1. amorphous In-Ga-Zn-O (In:Ga:Zn = 4:2:3), O atom (bonded to 3 Ga; to 3 Ga and 1 Zn without the defect; 3.80 Å from the defect) at interstitial H (charge -1; as a hydroxyl; nearest metals Zn at 2.4 Å, In at 2.7 Å, In at 2.8 Å, In at 2.8 Å and Ga at 3.4 Å): r2SCAN (remark: such values missed their lab check; a learned potential made the glass; it may ionize in a larger cell; metals trap two of the electrons, and in HSE06 such forms are almost never as stable as charge +1; includes a lasting rearrangement of the glass) C_Q(¹⁷O) 4.25 MHz, asymmetry parameter of the nuclear quadrupole interaction 0.39
2. hydroxylated (001) face of monoclinic-phase HfO2 bearing 7.6 bridging OH groups per square nanometer, Si atom (bonded to 4 F, and to O of the surface) of intact adsorbed SiF4, adsorption density 0.95 nm⁻²: PBEsol ΔSCF on r2SCAN+rVV10 geometries (remark: not checked against measurements) E_B(Si 2p3/2) − E_B(Si 2p3/2 of Si bonded to 4 F in gas-phase SiF4) -3.17 eV
3. the gas-phase protolysis Rh(MeCp)(chd) + CH3OH → Rh(CH3O)(chd) + MeCpH, MeCpH: 1-methylcyclopentadiene, chd: 1,3-cyclohexadiene: ωB97M-V//ωB97X-D3(BJ) (remark: this method missed its lab check on transition metals' reaction enthalpies) molar reaction enthalpy Δ_rH at T = 298 K 180.7 kJ mol⁻¹, Δ_rG(100 °C, 1 bar) 169.4 kJ mol⁻¹, Δ_rG(200 °C, 1 bar) 166.9 kJ mol⁻¹, Δ_rG(300 °C, 1 bar) 164.6 kJ mol⁻¹, Δ_rG(400 °C, 1 bar) 162.4 kJ mol⁻¹
4. Pca2_1 Hf0.5Zr0.5O2 (111) slab in vacuum (6 cation layers), polar axis c, Hf and Zr in alternate planes, 1×2 cell, with 2 × (OH⁻ added on the positive face and H⁺ added on the negative face), doped with 1 Si for Hf per 91 Å² cell, dopants in the outermost cation layer at the polarization's positive face: r2SCAN+rVV10 (remark: not checked against measurements; includes a lasting rearrangement of the host) energy of solution of silicon from α-cristobalite, releasing monoclinic HfO2 0.649 eV per Si
5. MgF2 (P42/mnm), rutile-type structure, in shear on (110) along [001], other stresses relaxed: RPBE (remark: the same calculation in r2SCAN missed its lab check) ideal shear strength (ISS) taken as the first peak in true stress 8.68 GPa
6. Pca2_1 Hf0.5Zr0.5O2 (001) slab in vacuum (6 cation layers), polar axis c, Hf and Zr in alternating planes, 1×2 cell, with 2 OH⁻ on the positive face and 2 H⁺ on the negative face, doped with 2 Gd for Hf and 1 O vacancy per 53 Å² cell, dopants in the middle layers: r2SCAN+rVV10 (remark: not checked against measurements; the doped film is only metastable) mean doping-induced bond-vector change in cation layer 1 from the positive polar face 0.04 Å, mean doping-induced bond-vector change in cation layer 2 from the positive polar face 0.05 Å, mean doping-induced bond-vector change in cation layer 3 from the positive polar face 0.18 Å, mean doping-induced bond-vector change in cation layer 4 from the positive polar face 0.38 Å, mean doping-induced bond-vector change in cation layer 5 from the positive polar face 0.36 Å, mean doping-induced bond-vector change in cation layer 6 from the positive polar face 0.18 Å
7. short-circuited Pt/BaTiO3/Pt heterostructure (tetragonal P4mm film, all layers (001)-oriented), 17 cation planes thick, ending in BaO, fcc Pt strained to fit the film, abrupt single-domain model, with Ca in place of all the outermost cations at its top interface, polarized away from the top interface, reached by spontaneous reversal from the opposite polarity: r2SCAN+rVV10 (remark: not checked against measurements) E_z in the film (+z along the out-of-plane polarization) 0.7 MV/cm
8. isolated Na adatom on H-terminated Si(100)-(2×1) (one H per dimer atom): transition-state theory on r2SCAN+rVV10 (remark: this method missed its lab check on barriers; may depend on the cell and k-mesh; only a scale, as the barrier is under 3 kT) single-path hopping rate in the most favorable direction at 25 °C 4.3e+10 s⁻¹, single-path hopping rate in the most favorable direction at 100 °C 7.8e+10 s⁻¹, single-path hopping rate in the most favorable direction at 250 °C 1.5e+11 s⁻¹, single-path hopping rate in the most favorable direction at 400 °C 2.3e+11 s⁻¹
9. a Ge dangling bond (backed by two Si and one Ge) near the interface of SiO2 on relaxed Si0.75Ge0.25(001), 1.4 Å into the Si0.75Ge0.25 from interface 1, total charge 0, reaction: Ge• + H2O → Ge-OH + H: r2SCAN+rVV10 (remark: one path at one site in one model; the released atom ends up bonded, not free; more than one step, with one saddle converged; not checked against measurements) E_TS − E_IS 1.63 eV
10. near-interface V_Si at Al2O3/4H-SiC(0001), d = 0.8 Å into 4H-SiC at interface 1 (Si face (0001) facing Al2O3), bonds to 3 C + 1 O: HSE06 (remark: one site in one model; shallow levels aren't counted; the defect moves or rebonds away from this site) favoured charge state with the Fermi energy at the 4H-SiC VBM 2 e, lowest-formation-energy charge state at the 4H-SiC conduction band minimum -4 e
11. β-Ga2O3 (C2/m) with Pb on 4.17% of the Ga sites (1.6×10²¹ cm⁻³), periodic array of neutral dopants, site beside 6 O, at the undoped r2SCAN lattice, site symmetry m, no spin-orbit coupling: HSE06 on r2SCAN geometries (remark: not checked against measurements; another form is close in energy, and other methods may prefer it; the conduction band edge is ill-defined) change in energy on doping of the lowest component of the split majority-spin conduction band edge -1.771 eV, spectral weight of the lowest level arising from conduction-band-edge splitting in the majority-spin channel 36 %, shift ΔE of the second-lowest CBM-derived majority-spin level upon doping 0.560 eV, spectral weight of the second-lowest level into which the conduction band edge splits, majority spin 62 %
12. pristine Ta(110), C atom (in C4H12NSi; bonded to 3 H and Si, and to Ta of the surface) of reacted SiMe2(NMe2)2 (split into C4H12NSi (on Ta), C2H5N (on Ta) and H (on Ta)), adsorption density 0.81 nm⁻²: r2SCAN+rVV10 (remark: other products may be lower) min. C-H bond distance 1.09 Å, maximum bond distance r_max(C–H) 1.11 Å, C-Si bond distance 1.91 Å, C(adsorbate)-Ta(surface) bond distance 2.78 Å, vertical offset Δz from the highest non-H atom of the pre-adsorption surface 2.9 Å
13. pristine Ni(111), N atom (in NH2; bonded to 2 H, and to 2 Ni of the surface; one of 2 alike) of the adsorbed product of the step N2H4 → NH2* + NH2* (N2H4 dissociates at its N-N bond), adsorption density 1.20 nm⁻²: RPBE ΔSCF on r2SCAN+rVV10 geometries (remark: the product may have lower forms) N 1s BE (vs. E_F, one-point calibration to experiment) 397.88 eV
14. α-quartz SiO2(10-10) with 7.6 vicinal silanols per 100 Å², etch step (*O)Si(OH)3 + H2O(g) + H2O(g) → *OH + H2O(g) + Si(OH)4(g) (H2O breaking the last Si-O back bond, with a second H2O as the proton's relay; once the site has reacted with 2 H2O), simulation cell of 1.31 nm²: rev-vdW-DF2//r2SCAN+rVV10 (remark: r2SCAN+rVV10 missed its lab check on barriers; a better way to the gas may need less; a higher saddle may lie on the way; other bonds change too) ΔE_overall (maximum of later-state minus earlier-state energy, incl. desorption) 2.20 eV
15. extra silver atom in porous organosilicate glass (SiCOH) with a 2:3 methyl-to-Si ratio, averaged over the lowest-energy site in each cell: r2SCAN (remark: not checked against measurements; the glass is a bond-switching model) (+/0) charge transition level above the VBM 3.65 eV, (0/-) charge transition level above the VBM 4.63 eV
16. N on O's site with added H near the interface of amorphous HfO2 on amorphous InGaZn4O7, 0.5 Å into the amorphous InGaZn4O7 from interface 1: TASK (remark: one site in one model; shallow levels aren't counted; the passivant doesn't stay bonded at the defect; a nearby site is lower; a lower state of another sort isn't counted; includes a wider rearrangement of the stack; a more oxidized form may be more stable; its depth differs with its charge) thermodynamically stable charge state with E_F at the valence band maximum of amorphous InGaZn4O7 6 e
17. amorphous Ga-Zn-O with Ga:Zn = 5:1, O atom (bonded to 3 Ga at 1.85 to 2.02 Å), quenched structure 8, no defects: LAK on r2SCAN geometries (remark: such values missed their lab check; a learned potential made the glass) C_Q(¹⁷O) 4.33 MHz
18. amorphous Zr2Al2O7 network, reaction Al-O + H2 → Al-H + H-O of one molecule with one Al-O bond, local geometry of one site picked for a low-energy final state: 1.81 Å bond from the attacked Al (5 O ligands) to the leaving O (bound to 2 Al and 1 Zr, angles to the bond 104° and 136°): r2SCAN+rVV10 (remark: barely checked against measurements; a learned potential made the glass; probably about 0.2 eV too low, to judge by coupled cluster on molecules; the search is unsure in glasses with a metal; the attacked bond doesn't fully break) ΔE‡ (relative to the separated gas molecule and glass) 1.75 eV, reaction barrier measured from the molecule's most stable state beside the bond 0.82 eV
19. 2H-phase WSe2 (P63/mmc) with 2.08% Cl-for-Se substitution (dopant concentration 6.7×10²⁰ cm⁻³), bulk layered host at its undoped r2SCAN+rVV10 lattice constants, regularly spaced neutral dopants, without spin-orbit effects: r2SCAN on r2SCAN+rVV10 geometries (remark: not checked against measurements) electron–dopant coupling strength (RMS matrix element × cell volume, Δk = 0.64 Å⁻¹, 0.01 eV from the CB edge) 38 eV Å³
20. amorphous In-Zn-O with In:Zn = 5:1, In atom (bonded to 5 O; to 6 O without the defect; 2.52 Å from the defect) at an O vacancy (charge +2; the missing O was bonded to 4 In; nearest metals In at 2.4 Å, In at 2.4 Å, In at 2.5 Å, In at 2.6 Å and Zn at 3.7 Å): HSE06 on r2SCAN geometries (remark: such values missed their lab check, which had only other elements; a learned potential made the glass) C_Q(¹¹⁵In) 311 MHz
21. non-polar orthorhombic Hf0.5Zr0.5O2 (space group Pbcn) doped with 6.25 cat.% Sn, ε_xx = ε_yy = 0% referred to the polar phase's (001) plane, this phase's own lowest-energy orientation, one SQS realization, Hf15Zr15Sn2O64: HSE06 on r2SCAN+rVV10 geometries (remark: not checked against measurements) calculated E_gap (counting any defect levels) 5.76 eV
22. C-substituted AlP (F-43m, 3.12% C occupancy on the P site, 7.6×10²⁰ cm⁻³), regularly spaced neutral dopants, constrained to the pristine r2SCAN cell, no SO coupling: LAK on r2SCAN geometries (remark: the same calculation in HSE06 missed its lab check) hole conductivity effective mass 0.686 m₀, intraband plasma frequency 1.24 eV
23. amorphous InGaZnO4 with 6.9 OH groups/nm², F atom (in a molecule with no bond to the surface; bonded to Xe; accepting an H bond from O; one of 2 alike) of intact adsorbed XeF2, adsorption density 0.86 nm⁻²: r2SCAN on r2SCAN+rVV10 geometries (remark: one small patch, and a learned potential made the glass; the surface is metastable, as it has a lower form; at best metastable, as a reacted form is lower; less sure, as electrons probably drifted into a level that the hole pulls down; a charge-transfer final state, so the main line may lie higher) final-state Bader charge of F, including the core-hole charge 0.01 e, change in adsorbate Bader electron population from the ground state to the core-hole state (overestimates electron transfer) 0.48
24. Mg_3 cluster on the clean RuO2(110) surface: PBEsol (remark: the slab's magnetism may be an artefact; the same calculation in r2SCAN+rVV10 missed its lab check; reactions weren't searched for, so a lower one may exist) energy difference E(surface bonds broken) − E(lowest intact form) -0.42 eV